We ran PBEsol on Zr3In2Zn (#123) and found that its elastic modulus C33 is 149.6 GPa, its elastic modulus C44 is 80.69 GPa, its unscreened plasma energy averaged over polarisation directions is 3.775 eV, its intraband plasma energy for polarisation parallel to the basal plane is 4.370 eV, its c-axis Drude plasma frequency is 2.137 eV and its orientationally averaged ρλ figure of merit is 16.08 10⁻¹⁶ Ω m². When CrCo2 (#194) is calculated with SG4, the elastic modulus C33 is 557.0 GPa, the elastic modulus C44 is 118.2 GPa, the Voigt-Reuss-Hill Poisson ratio ν_VRH is 0.281, the longitudinal sound velocity v_l (polycrystalline) is 7.131 km s⁻¹, the transverse sound velocity v_t of the polycrystalline aggregate is 3.933 km s⁻¹ and the elastic-constant Debye temperature T_D is 599.3 K. When Zr6WPt (#139) is calculated with PBEsol, the elastic modulus C33 is 148.6 GPa, the elastic modulus C44 is 56.29 GPa, the Voigt-Reuss-Hill Poisson ratio ν_VRH is 0.331, the longitudinal sound velocity v_l (polycrystalline) is 4.393 km s⁻¹, the transverse sound velocity v_t of the polycrystalline aggregate is 2.207 km s⁻¹ and the elastic-constant Debye temperature T_D is 271.6 K. When ScZr3Sn2 (P-4m2) is calculated with PBEsol, the elastic modulus C33 is 210.8 GPa, the elastic modulus C44 is 37.54 GPa, the unscreened plasma energy averaged over polarisation directions is 3.154 eV, the intraband plasma energy for polarisation parallel to the basal plane is 3.605 eV, the c-axis Drude plasma frequency is 1.961 eV and the orientationally averaged ρλ figure of merit is 15.98 10⁻¹⁶ Ω m². We ran PBEsol on HfTaRh6 (#123) and found that its elastic modulus C33 is 413.3 GPa, its elastic modulus C44 is 191.5 GPa, its Voigt-Reuss-Hill Poisson ratio ν_VRH is 0.264, its longitudinal sound velocity v_l (polycrystalline) is 5.789 km s⁻¹, its transverse sound velocity v_t of the polycrystalline aggregate is 3.276 km s⁻¹ and its elastic-constant Debye temperature T_D is 445.0 K. When ScAl4P5 (#82) is calculated with PBEsol, the elastic modulus C33 is 110.8 GPa, the elastic modulus C44 is 35.71 GPa, the Voigt-Reuss-Hill Poisson ratio ν_VRH is 0.344, the longitudinal sound velocity v_l (polycrystalline) is 7.068 km s⁻¹, the transverse sound velocity v_t of the polycrystalline aggregate is 3.444 km s⁻¹ and the elastic-constant Debye temperature T_D is 414.8 K. We ran r²SCAN on Rh4Ga3Ge (P4/mmm) and found that its elastic modulus C33 is 240.8 GPa, its elastic modulus C44 is 58.43 GPa, its Voigt-Reuss-Hill Poisson ratio ν_VRH is 0.374, its longitudinal sound velocity v_l (polycrystalline) is 5.161 km s⁻¹, its transverse sound velocity v_t of the polycrystalline aggregate is 2.312 km s⁻¹ and its elastic-constant Debye temperature T_D is 324.4 K. When magnesium boron nitride (#123) is calculated with PBEsol, the elastic modulus C33 is 267.8 GPa, the elastic modulus C44 is 20.68 GPa, the Voigt-Reuss-Hill Poisson ratio ν_VRH is 0.313, the longitudinal sound velocity v_l (polycrystalline) is 8.174 km s⁻¹, the transverse sound velocity v_t of the polycrystalline aggregate is 4.266 km s⁻¹ and the elastic-constant Debye temperature T_D is 645.6 K. When Mg3CdB8 (#191) is calculated with PBEsol, the elastic modulus C33 is 274.2 GPa, the elastic modulus C44 is 50.83 GPa, the highest Gamma-point phonon wavenumber of the calculated cell is 752.6 cm-1, the enthalpy of mixing ΔH_mix from the P6/mmm end members MgB2 and CdB2 is 3.398 meV atom⁻¹, the Voigt-Reuss-Hill Poisson ratio ν_VRH is 0.229 and the longitudinal sound velocity v_l (polycrystalline) is 8.710 km s⁻¹. We ran PBEsol on YSc2GaC (#123) and found that its elastic modulus C33 is 226.8 GPa, its elastic modulus C44 is 67.17 GPa, its Voigt-Reuss-Hill Poisson ratio ν_VRH is 0.182, its longitudinal sound velocity v_l (polycrystalline) is 6.713 km s⁻¹, its transverse sound velocity v_t of the polycrystalline aggregate is 4.185 km s⁻¹ and its elastic-constant Debye temperature T_D is 514.3 K. We ran PBEsol on HfTi2Hg3 (P4/mmm) and found that its elastic modulus C33 is 139.4 GPa, its elastic modulus C44 is 83.04 GPa, its Voigt-Reuss-Hill Poisson ratio ν_VRH is 0.363, its longitudinal sound velocity v_l (polycrystalline) is 3.710 km s⁻¹, its transverse sound velocity v_t of the polycrystalline aggregate is 1.721 km s⁻¹ and its elastic-constant Debye temperature T_D is 217.1 K. When BeCd3TeS3 (R3m) is calculated with PBEsol+D3, the elastic modulus C33 is 114.1 GPa, the elastic modulus C44 is 19.01 GPa, the Voigt-Reuss-Hill Poisson ratio ν_VRH is 0.354, the longitudinal sound velocity v_l (polycrystalline) is 4.285 km s⁻¹, the transverse sound velocity v_t of the polycrystalline aggregate is 2.036 km s⁻¹ and the elastic-constant Debye temperature T_D is 239.7 K. When ZrOSe (#129) is calculated with PBEsol, the elastic modulus C33 is 237.4 GPa, the elastic modulus C44 is 97.06 GPa, the Voigt-Reuss-Hill Poisson ratio ν_VRH is 0.272, the longitudinal sound velocity v_l (polycrystalline) is 6.247 km s⁻¹, the transverse sound velocity v_t of the polycrystalline aggregate is 3.495 km s⁻¹ and the elastic-constant Debye temperature T_D is 473.6 K. When LaRh2GeP (#107) is calculated with PBEsol, the elastic modulus C33 is 194.1 GPa, the elastic modulus C44 is 91.62 GPa, the unscreened plasma energy averaged over polarisation directions is 3.645 eV, the intraband plasma energy for polarisation parallel to the basal plane is 3.191 eV, the c-axis Drude plasma frequency is 4.416 eV and the orientationally averaged ρλ figure of merit is 14.72 10⁻¹⁶ Ω m². When CaScAs (#129) is calculated with PBEsol, the elastic modulus C33 is 109.8 GPa, the elastic modulus C44 is 40.96 GPa, the unscreened plasma energy averaged over polarisation directions is 2.158 eV, the intraband plasma energy for polarisation parallel to the basal plane is 2.159 eV, the c-axis Drude plasma frequency is 2.155 eV and the orientationally averaged ρλ figure of merit is 23.16 10⁻¹⁶ Ω m². We ran PBEsol on CuAlSiSe4 (#82) and found that its elastic modulus C33 is 72.03 GPa, its elastic modulus C44 is 37.90 GPa, its Voigt-Reuss-Hill Poisson ratio ν_VRH is 0.244, its longitudinal sound velocity v_l (polycrystalline) is 4.300 km s⁻¹, its transverse sound velocity v_t of the polycrystalline aggregate is 2.502 km s⁻¹ and its elastic-constant Debye temperature T_D is 295.0 K. When CaPdGa2Ge (I4mm) is calculated with optB88-vdW, the elastic modulus C33 is 108.2 GPa, the elastic modulus C44 is 19.96 GPa, the Voigt-Reuss-Hill Poisson ratio ν_VRH is 0.353, the longitudinal sound velocity v_l (polycrystalline) is 3.885 km s⁻¹, the transverse sound velocity v_t of the polycrystalline aggregate is 1.850 km s⁻¹ and the elastic-constant Debye temperature T_D is 227.5 K. We ran r²SCAN on NbSi2C3 (I-4m2) and found that its elastic modulus C33 is 321.9 GPa, its elastic modulus C44 is 91.46 GPa, its Voigt-Reuss-Hill Poisson ratio ν_VRH is 0.314, its longitudinal sound velocity v_l (polycrystalline) is 8.605 km s⁻¹, its transverse sound velocity v_t of the polycrystalline aggregate is 4.483 km s⁻¹ and its elastic-constant Debye temperature T_D is 658.5 K. When magnesium hexafluorostannate (#149) is calculated with PBEsol, the elastic modulus C33 is 106.8 GPa, the elastic modulus C44 is 48.37 GPa, the Voigt-Reuss-Hill Poisson ratio ν_VRH is 0.216, the longitudinal sound velocity v_l (polycrystalline) is 4.626 km s⁻¹, the transverse sound velocity v_t of the polycrystalline aggregate is 2.785 km s⁻¹ and the elastic-constant Debye temperature T_D is 393.0 K. When LaGaO2S (P4mm) is calculated with rVV10, the elastic modulus C33 is 128.4 GPa, the elastic modulus C44 is 34.03 GPa, the Voigt-Reuss-Hill Poisson ratio ν_VRH is 0.297, the longitudinal sound velocity v_l (polycrystalline) is 5.380 km s⁻¹, the transverse sound velocity v_t of the polycrystalline aggregate is 2.890 km s⁻¹ and the elastic-constant Debye temperature T_D is 370.2 K. We ran PBEsol on TaW2Mo2C5 (#156) and found that its elastic modulus C33 is 897.7 GPa, its elastic modulus C44 is 247.9 GPa, its Voigt-Reuss-Hill Poisson ratio ν_VRH is 0.234, its longitudinal sound velocity v_l (polycrystalline) is 7.362 km s⁻¹, its transverse sound velocity v_t of the polycrystalline aggregate is 4.338 km s⁻¹ and its elastic-constant Debye temperature T_D is 655.2 K. When TaNb2Mo3 (#123) is calculated with HSE06, the elastic modulus C33 is 414.8 GPa, the elastic modulus C44 is 41.63 GPa, the Voigt-Reuss-Hill Poisson ratio ν_VRH is 0.374, the longitudinal sound velocity v_l (polycrystalline) is 5.466 km s⁻¹, the transverse sound velocity v_t of the polycrystalline aggregate is 2.452 km s⁻¹ and the elastic-constant Debye temperature T_D is 323.7 K. When Nb3W3Ge2Si (#189) is calculated with HSE06, the elastic modulus C33 is 348.1 GPa, the elastic modulus C44 is 144.8 GPa, the Voigt-Reuss-Hill Poisson ratio ν_VRH is 0.283, the longitudinal sound velocity v_l (polycrystalline) is 5.877 km s⁻¹, the transverse sound velocity v_t of the polycrystalline aggregate is 3.235 km s⁻¹ and the elastic-constant Debye temperature T_D is 429.4 K. We ran vdW-DF2 on Cs2AuBr (#166) and found that its elastic modulus C33 is 14.47 GPa, its elastic modulus C44 is 9.33 GPa, its Voigt-Reuss-Hill Poisson ratio ν_VRH is 0.300, its longitudinal sound velocity v_l (polycrystalline) is 2.018 km s⁻¹, its transverse sound velocity v_t of the polycrystalline aggregate is 1.078 km s⁻¹ and its elastic-constant Debye temperature T_D is 96.36 K.